Simulation summary

## amorphous SiO₂ with 4.1×10¹⁴ OH/cm², reaction O-H* + GaCl3 → O-GaCl2* + HCl, in-plane cell area 1.45 nm²
HSE06-D3(BJ)//r2SCAN+rVV10 results
remark: r2SCAN+rVV10 missed its lab check on barriers; one patch of a glass that a learned potential made; the reference surface relaxed to a lower form; the slab has a lower form
transition-state energy relative to the separated reactants: -0.46 eV

## amorphous Al₂O₃ with 7.2×10¹⁴ OH/cm², reaction [C11H19O2]* + Mo(CO)6 → [C11H19O2]Mo(CO)5* + CO at a full inhibitor layer of 2,2,6,6-tetramethyl-3,5-heptanedione (enol) (bound by Hthd + OH* → C11H19O2* + H2O; 1.8 per nm²), less one molecule per cell,, in-plane cell area 1.11 nm²
ωB97M-V//r2SCAN+rVV10 results
remark: not checked against measurements; one patch of a glass that a learned potential made; the slab has a lower form
transition-state energy relative to the separated reactants: 1.11 eV
activation barrier from the adsorbed state: 1.91 eV
ΔE_rxn (separated reactants → adsorbed products): 0.49 eV
overall energy change of reaction from isolated reactants to isolated products: 0.71 eV

## Ru(0001) (clean surface), reaction Ru(tmm)(CO)3 → C7H5O3Ru* + H* (by C-H scission; Ru(tmm)(CO)3 = tricarbonyl(trimethylenemethane)ruthenium), in-plane cell area 1.01 nm²
rev-vdW-DF2//r2SCAN+rVV10 results
remark: r2SCAN+rVV10 missed its lab check on barriers
transition-state energy relative to the separated reactants: -3.03 eV

## (0001) surface of β-Si₃N₄ terminated by OH (6.0 nm⁻²) and NH (6.0 nm⁻²), etch step (*N)SiF3 + HF(g) + NH3(g) → *NH + NH3(g) + SiF4(g) (HF breaking the last Si-N back bond, with NH3 as the proton's relay; once the site has reacted with 2 HF), A_cell = 1.50 nm²
RPBE//r2SCAN+rVV10 results
remark: r2SCAN+rVV10 missed its lab check on barriers; the surface is metastable, as it has a lower form
transition-state energy relative to the separated reactants: 0.79 eV
reverse barrier from an intermediate: 1.53 eV
maximum energy increase from any state to any later state along the reaction path, counting desorption: 1.57 eV